Calculated properties

We ran DFT-r2SCAN on zirconium nickel phosphide (Zr2NiP) in No. 38 and found that its imaginary part of the dielectric constant due to interband transitions at 0.5 eV is 39, its imaginary part of the dielectric constant due to interband transitions at 0.75 eV is 42, its imaginary part of the dielectric constant due to interband transitions at 1 eV is 35, its imaginary part of the dielectric constant due to interband transitions at 1.25 eV is 20, its imaginary part of the dielectric constant due to interband transitions at 1.5 eV is 22 and its imaginary part of the dielectric constant due to interband transitions at 2 eV is 22.
When yttrium tantalum nitride (YTaN2) in No. 166 is calculated with DFT-r2SCAN, the imaginary part of the dielectric constant due to interband transitions at 3 eV is 2.3 and the imaginary part of the dielectric constant due to interband transitions at 5 eV is 2.2.
We ran DFT-r2SCAN on Y4Ni3Ag intermetallic in No. 25 and found that its imaginary part of the dielectric constant due to interband transitions at 0.5 eV is 48, its imaginary part of the dielectric constant due to interband transitions at 0.75 eV is 45, its imaginary part of the dielectric constant due to interband transitions at 1 eV is 34, its imaginary part of the dielectric constant due to interband transitions at 1.25 eV is 29, its imaginary part of the dielectric constant due to interband transitions at 1.5 eV is 23 and its imaginary part of the dielectric constant due to interband transitions at 2 eV is 18.
When ScCoGa2 in Pnma is calculated with DFT-r2SCAN, the imaginary part of the dielectric constant due to interband transitions at 3 eV is 12 and the imaginary part of the dielectric constant due to interband transitions at 5 eV is 11.
When strontium bismuth antimonide (Sr2BiSb2) in No. 71 is calculated with r2SCAN+rVV10, the imaginary part of the dielectric constant due to interband transitions at 0.5 eV is 7.2, the imaginary part of the dielectric constant due to interband transitions at 0.75 eV is 5.0, the imaginary part of the dielectric constant due to interband transitions at 1 eV is 7.3, the imaginary part of the dielectric constant due to interband transitions at 1.25 eV is 8.7, the imaginary part of the dielectric constant due to interband transitions at 1.5 eV is 11 and the imaginary part of the dielectric constant due to interband transitions at 2 eV is 12.
We ran r2SCAN+rVV10 on KU2Se6 in Immm and found that its imaginary part of the dielectric constant due to interband transitions at 0.5 eV is 7.0, its imaginary part of the dielectric constant due to interband transitions at 0.75 eV is 7.8, its imaginary part of the dielectric constant due to interband transitions at 1 eV is 8.1, its imaginary part of the dielectric constant due to interband transitions at 1.25 eV is 5.1, its imaginary part of the dielectric constant due to interband transitions at 1.5 eV is 3.4 and its imaginary part of the dielectric constant due to interband transitions at 2 eV is 4.3.
We ran DFT-r2SCAN on C2SeTi4 in No. 63 and found that its imaginary part of the dielectric constant due to interband transitions at 0.5 eV is 54, its imaginary part of the dielectric constant due to interband transitions at 0.75 eV is 50, its imaginary part of the dielectric constant due to interband transitions at 1 eV is 37, its imaginary part of the dielectric constant due to interband transitions at 1.25 eV is 26, its imaginary part of the dielectric constant due to interband transitions at 1.5 eV is 20 and its imaginary part of the dielectric constant due to interband transitions at 2 eV is 17.
When Sc3Ni2PdSn3 intermetallic in No. 189 is calculated with DFT-r2SCAN, the imaginary part of the dielectric constant due to interband transitions at 0.5 eV is 1.6, the imaginary part of the dielectric constant due to interband transitions at 0.75 eV is 12, the imaginary part of the dielectric constant due to interband transitions at 1 eV is 41, the imaginary part of the dielectric constant due to interband transitions at 1.25 eV is 27, the imaginary part of the dielectric constant due to interband transitions at 1.5 eV is 23 and the imaginary part of the dielectric constant due to interband transitions at 2 eV is 25.
When Pd7Sn intermetallic in No. 225 is calculated with DFT-r2SCAN, the imaginary part of the dielectric constant due to interband transitions at 3 eV is 12 and the imaginary part of the dielectric constant due to interband transitions at 5 eV is 6.7.
When MgZn2Ga5 intermetallic in No. 71 is calculated with DFT-r2SCAN, the imaginary part of the dielectric constant due to interband transitions at 3 eV is 12 and the imaginary part of the dielectric constant due to interband transitions at 5 eV is 2.2.
We ran DFT-r2SCAN on Mg3Sn2 intermetallic in No. 167 and found that its imaginary part of the dielectric constant due to interband transitions at 0.5 eV is 1.1, its imaginary part of the dielectric constant due to interband transitions at 0.75 eV is 1.0, its imaginary part of the dielectric constant due to interband transitions at 1 eV is 6.8, its imaginary part of the dielectric constant due to interband transitions at 1.25 eV is 34, its imaginary part of the dielectric constant due to interband transitions at 1.5 eV is 18 and its imaginary part of the dielectric constant due to interband transitions at 2 eV is 14.
We ran r2SCAN+U on titanium oxide (TiO) in No. 187 and found that its imaginary part of the dielectric constant due to interband transitions at 3 eV is 19 and its imaginary part of the dielectric constant due to interband transitions at 5 eV is 2.3.
We ran DFT-r2SCAN on NiRh7 intermetallic in No. 225 and found that its imaginary part of the dielectric constant due to interband transitions at 0.5 eV is 122, its imaginary part of the dielectric constant due to interband transitions at 0.75 eV is 76, its imaginary part of the dielectric constant due to interband transitions at 1 eV is 60, its imaginary part of the dielectric constant due to interband transitions at 1.25 eV is 50, its imaginary part of the dielectric constant due to interband transitions at 1.5 eV is 45 and its imaginary part of the dielectric constant due to interband transitions at 2 eV is 27.
When Th6Mg23 intermetallic in No. 225 is calculated with DFT-r2SCAN, the imaginary part of the dielectric constant due to interband transitions at 3 eV is 8.0 and the imaginary part of the dielectric constant due to interband transitions at 5 eV is 3.1.
We ran DFT-r2SCAN on Ca3Au intermetallic in No. 62 and found that its imaginary part of the dielectric constant due to interband transitions at 3 eV is 2.6 and its imaginary part of the dielectric constant due to interband transitions at 5 eV is 3.5.
When Sc3Ag2Zn9 intermetallic in No. 71 is calculated with DFT-r2SCAN, the imaginary part of the dielectric constant due to interband transitions at 0.5 eV is 71, the imaginary part of the dielectric constant due to interband transitions at 0.75 eV is 51, the imaginary part of the dielectric constant due to interband transitions at 1 eV is 40, the imaginary part of the dielectric constant due to interband transitions at 1.25 eV is 36, the imaginary part of the dielectric constant due to interband transitions at 1.5 eV is 29 and the imaginary part of the dielectric constant due to interband transitions at 2 eV is 17.